Computed values

CMo (space group P$\bar{6}$m2, no. 187), manganese diffusion by exchange with a vacancy, substitutional on the C site, paired with V_C | DFT-r2SCAN (remark: not checked against measurements) | solute–vacancy binding enthalpy at 0 K (positive when the pair is bound): 0.25 eV
alpha-Al2O3 (space group R-3c), Ge on Al's site next to N on O's site, charge -1, spin 1/2, about C1 symmetry | DFT-HSE06 (remark: this charge is never the stable one) | integrated spin density summed over all Al sites: 0.02 electrons | integrated spin density summed over all Ge sites: 0.43 electrons | integrated spin density summed over all N sites: 0.10 electrons | integrated spin density summed over all O sites: 0.45 electrons
orthorhombic Pca2_1 HfO$_{2}$:Sr (3.12% of cation sites) with compensating vacancies on 1.56% and additional uncompensated vacancies on 1.56% of the O sites, no applied stress, random alloy modelled by one Hf$_{31}$SrO$_{62}$ SQS, single-domain, axis convention: 1 the longest axis, 3 parallel to P on the fluorite-referenced branch | r²SCAN+rVV10 (remark: not checked against measurements) | elastic constant C$_{44}$: 93 GPa | elastic constant C$_{55}$: 90 GPa | elastic constant C$_{66}$: 125 GPa
the reaction CH2CHNH2* → CHCHNH2* + H* on Ni/Si-terminated NiSi(010) (axes b < a < c) | optB88-vdW//rev-vdW-DF2 (remark: the same calculation in rev-vdW-DF2 missed its lab check) | activation energy (E$_{a}$) relative to the adsorbed reactant state: 1.60 eV | transition-state energy referenced to the vapor-phase reactant: -0.74 eV
rock-salt MgO, niobium substitutional on magnesium, net magnetization 0 μB (q = +3), 1 μB (q = +2) | DFT-HSE06 (remark: such energies were too low in their lab check) | E$_{em}$^vert (e⁻ capture, initial q = +3): 2.62 eV | vertical defect-to-conduction-band transition energy, initial charge +2: 5.14 eV | vertical optical emission energy, defect to valence band, charge +2 before capture: 1.40 eV | vertical photoionization energy for hole emission from charge state +3: 3.92 eV
WS$_{2}$ (6 layers) in stacking configuration AbA→BcB→CaC→AbA→CaC→BcB, atomic planes listed from the bottom, A/B/C for anions and a/b/c for cations | HSE06 on r²SCAN+rVV10 geometries (remark: not checked against measurements) | computed band gap: 1.60 eV
near-interfacial interstitial C in a stack of nitrided SiO$_{2}$ on the polar faces of 4H-SiC, 0.4 Å into the 4H-SiC from interface 1, the Si face, (0001), of 4H-SiC against nitrided SiO2, bonded to 4 Si at charge +2, bonded to 4 Si at charge -2 | DFT-HSE06 (remark: one site in one model; the defect moves or rebonds away from this site; this method missed its lab check) | vertical +1-to-0 level measured from the valence band maximum of 4H-SiC: 1.93 eV | E(q = 0, geometry of q = +1) − E(q = 0, relaxed geometry): 0.59 eV | vertical 0-to-+1 level measured from the valence band maximum of 4H-SiC: 0.67 eV | E(q = +1, geometry of q = 0) − E(q = +1, relaxed geometry): 0.66 eV | total mass-weighted displacement, +1/0: 1.8 amu^½ Å
gaseous B(AsH3), name: (arsine)boron | binary-encounter-Bethe (BEB) theory on G0W0 levels//ωB97X-D3(BJ) (remark: not checked against measurements) | total electron ionization cross section at 50 eV: 8.40 Å² | total electron ionization cross section at 70 eV: 8.25 Å² | total electron ionization cross section at 100 eV: 7.54 Å² | total electron ionization cross section at 200 eV: 5.47 Å² | total electron ionization cross section at 500 eV: 3.00 Å² | total electron ionization cross section at 1000 eV: 1.76 Å²
one Sr atom on free-standing monolayer 1T-PtS2 with one S vacancy in the upper face, at the transition state for passing through | r²SCAN+rVV10 | sheet distortion energy (E$_{dist}$): 4.90 eV
the aqueous cleavage of the Ge-O bond of Ge(OGeH3)2(OH)-OGeH3 (a cluster model of GeO2) by F⁻, 3 further explicit waters, etchant at 1 mol/L, associative path | LC-ωPBE-D3(BJ)/SMD//B3LYP-D4 (remark: this method missed its lab check) | ΔG$_{PC}$ relative to isolated reactants (T = 25 °C): 30.7 kJ/mol
the reaction COH* → CO* + H* on Mo/Si-terminated tetragonal MoSi2(110) | r²SCAN+rVV10//rev-vdW-DF2 (remark: the same calculation in rev-vdW-DF2 missed its lab check) | activation energy (E$_{a}$) relative to the adsorbed reactant state: 1.06 eV
AlAs:Be (F-43m, N_Be = 6.8×10²⁰ cm⁻³, 3.12% of Al sites), periodic neutral impurities, r2SCAN lattice of the undoped host, spin-orbit coupling neglected | DFT-r2SCAN (remark: not checked against measurements) | penetration of the Fermi level into the valence band: 0.142 eV | depth of E$_{F}$ below the CB edge: 1.933 eV
indium gallium oxide (amorphous, 1 In per 5 Ga), O atom (bonded to 3 Ga; to 2 Ga without the defect; 3.30 Å from the defect) at interstitial H (charge -1; as a hydroxyl; nearest metals Ga at 2.3 Å, Ga at 2.5 Å, Ga at 2.6 Å, Ga at 2.7 Å and Ga at 2.9 Å) | DFT-r2SCAN (remark: not checked against measurements; a learned potential made the glass; metals trap two of the electrons, and in HSE06 such forms are almost never as stable as charge +1; includes a lasting rearrangement of the glass; without the cell's charged background, about 0.2 eV higher per unit of positive charge; with the core hole its sign may differ) | O 1s binding energy shift without final-state effects, relative to the O average in the defect-free film: -0.71 eV | ΔE$_{B}$(O 1s, initial state) with respect to the same site in the defect-free cell: 0.08 eV
gaseous PMe2(NiPr2), name: (diisopropylamino)dimethylphosphine | r²SCAN-D4//ωB97X-D3(BJ) (remark: not checked against measurements) | ionization energy without geometry relaxation: 7.45 eV | adiabatic ionisation potential (AIP): 6.74 eV
Rh(CH$_{2}$CHCH$_{2}$)(CO)$_{2}$ on CO-precovered Rh(211) (7.5 CO/nm²), 1.07 nm² surface supercell | optB88-vdW//rev-vdW-DF2 (remark: the same calculation in rev-vdW-DF2 missed its lab check on clean surfaces; the layer rearranges into a higher form than its reference, and a lower one may exist) | adsorption energy (negative values indicate binding): -2.40 eV
splitting of CCH$_{2}$CCHCHCC* into co-products CCHCHCC* and CH$_{2}$C* on the (100) face of iridium | optB88-vdW//rev-vdW-DF2 (remark: not checked against measurements) | reaction energy for separately adsorbed reactants and products: 0.33 eV
amorphous In-Ga-Zn oxide (In:Ga:Zn = 1:3:6), O atom (of a hydroxyl; neighbours Zn at 1.95 Å (which has 4 O), Zn at 2.02 Å (4 O), Zn at 2.30 Å (5 O); H at 0.974 Å; 0.97 Å from the defect) at interstitial H (charge -1; as a hydroxyl; nearest metals Zn at 2.6 Å, Zn at 2.6 Å, Zn at 2.6 Å, Ga at 2.7 Å and Zn at 2.7 Å) | DFT-r2SCAN (remark: not checked against measurements; a learned potential made the glass; metals trap two of the electrons, and in HSE06 such forms are almost never as stable as charge +1; includes a lasting rearrangement of the glass; without the cell's charged background, about 0.2 eV higher per unit of positive charge; with the core hole its sign may differ) | O 1s binding energy shift without final-state effects, relative to the O average in the defect-free film: 0.34 eV | ΔE$_{B}$(O 1s, initial state) with respect to the same site in the defect-free cell: 0.68 eV
initially bare monoclinic HfO2(-111), then modified (O replaced by 2 Br: 0.8 per nm²), recoil ejection of HfBr from the surface, kick along the outward normal to the group HfBr as a whole with ligands that it shared with its neighbours, which has 6 Hf-O and 1 Br-Hf bonds to the surface and whose Hf lies 2.67 Å below the highest atom, 1.31 nm² cell at 0 K | r²SCAN molecular dynamics (remark: not checked against measurements; it probably comes clear as an ion, and the cost of making it neutral is counted; it passes close to another atom; the threshold for a recoil of one of its atoms alone could be quite different) | threshold energy for recoil ejection of Hf in the form of HfBrO$_{2}$: 19.8 eV
hydroxylated (101) face of α-cristobalite SiO$_{2}$ with 4.9 OH nm⁻² present as single silanols, band of the torsion of OH bonded to Si (one mode per cell) at the reacting site after the step O-H* + HfI4 → O-HfI3* + HI, 1.6 nm² supercell | DFT-PBEsol (remark: not checked against measurements; the product may have lower forms) | per-cell infrared absorption intensity for light polarized normal to the surface: 0.2 km/mol
AlRu (space group Pm$\bar{3}$m, no. 221), random distribution of aluminum vacancies, 11.8 per 100 lattice sites, i.e. 24% of the Al sublattice, ferromagnetic initialization, static lattice, directionally averaged | LDA + Kubo-Greenwood on PBEsol geometries (remark: relaxed without spin) | residual electrical resistivity of the up-spin subband alone (initial moments taken as spin up): 150 μΩ-cm | residual resistivity ρ_↓ of the spin channel antiparallel to the initial magnetic moments: 150 μΩ-cm
monoclinic O$_{2}$Zr, germanium substitutional on zirconium neighboring the oxygen vacancy, charge -1, spin 1/2, on the O site with 3 Zr at a mean 2.09 Å, about C1 symmetry, nucleus: O with 3 Zr at 2.08 to 2.16 Å, 2.97 Å from the atom with the most spin | DFT-HSE06 | isotropic hyperfine interaction with the oxygen-17 nucleus: -8.46 MHz | A$_{dip}$(¹⁷O) (A∥ = A$_{iso}$ + 2A_dip): -1.23 MHz | quadrupolar coupling constant χ of oxygen-17: 1.99 MHz | asymmetry parameter η: 0.31 | Voronoi spin population of the atom: 0.017 electrons | PAW-sphere s spin population of the atom: 0.001 electrons
hydroxylated w-ZnO(0001) with a bridging OH coverage of 5.6 nm⁻², Cl atom (bonded to Al) of intact adsorbed AlCl3, at a coverage of 0.92/nm² | r²SCAN+rVV10 (remark: the slab has an unscreened polarization field; partly dissociated, with a bond stretched by over 18%; at best metastable, as a reacted form is lower; a bond of the surface opens) | r(Cl-Al): 2.12 angstrom | vertical offset Δz from the highest non-H atom of the pre-adsorption surface: 3.6 angstrom
decomposition of cyclo[C(CH$_{3}$)(SiI$_{2}$)CHCHCHCH]* to (MeCp)* + SiI$_{2}$* over Sc/Si-terminated ScSi(010) (axis convention c < a < b) | harmonic transition-state theory on r²SCAN+rVV10//rev-vdW-DF2 (remark: the same calculation in rev-vdW-DF2 missed its lab check on barriers; a pose with a barely broken bond is lower; the path may rise further; only an estimate, as no saddle converged; a reactant or product has no intact minimum; further bonds break past the saddle) | base-10 logarithm of the forward reaction rate constant in s⁻¹ at 200 °C: 8.0 | base-10 logarithm of the forward reaction rate constant in s⁻¹ at 300 °C: 8.5 | base-10 logarithm of the forward reaction rate constant in s⁻¹ at 400 °C: 9.0
reaction Ni(CH$_{2}$CHCH$_{2}$)$_{2}$* → Ni(CH$_{2}$CHCH$_{2}$)(CH$_{2}$CHCH)* + H* on Ni-terminated δ-Ni$_{2}$Si(100) (axes b < a < c) precovered with 5.7 Cl per nm², 1.05 nm² surface supercell | harmonic transition-state theory on optB88-vdW//rev-vdW-DF2 (remark: the same calculation in rev-vdW-DF2 missed its lab check on clean surfaces' barriers; may be too fast, as any rise to the separated fragments isn't counted) | base-10 logarithm of the forward reaction rate constant in s⁻¹ at 200 °C: 2.5 | base-10 logarithm of the forward reaction rate constant in s⁻¹ at 300 °C: 4.3 | base-10 logarithm of the forward reaction rate constant in s⁻¹ at 400 °C: 5.7 | common logarithm of the reaction probability per surface collision from the gas phase at 300 °C, layer blocking not included: -0.4